- bismuth-doped Hf₀.₅Zr₀.₅O₂, monoclinic P21/c polymorph, 12.5% cation-site substitution, 3.12% of O sites vacant as compensation, stress-free, one quasi-random Hf14Zr14Bi4O62 cell: r²SCAN+rVV10 effective coordination number of Bi 5.2, mean bond length of bismuth atoms 2.255 Å, effective coordination number of Hf 6.4, mean bond length of hafnium atoms 2.116 Å, effective coordination number of Zr 6.5, mean bond length of zirconium atoms 2.135 Å